compound	space group	system	theory	remark	result
CdZn5S6	P3m1	neutral S vacancy (site 6 of 6), 36-atom cell	HSE06@PBE	-	theoretical largest gap near EF 2.545 eV; theoretical HOMO-LUMO gap 2.545 eV
SnZrS2Se2	P3m1, No. 156	Nb at the Sn position (NbSn), 1 in 4	HSE	doubtful	theoretical largest gap near EF 0.472 eV; cell spin magnetic moment 0.000 μB; maximum local spin moment 0.000 μB